Calculated properties

Task: estimate the r²SCAN result for rhombohedral ZrAgB (R3m, No. 160).
Answer: average partial charge on zirconium by Bader partitioning 1.39 e, average partial charge on silver by Bader partitioning -0.46 e and average partial charge on boron by Bader partitioning -0.93 e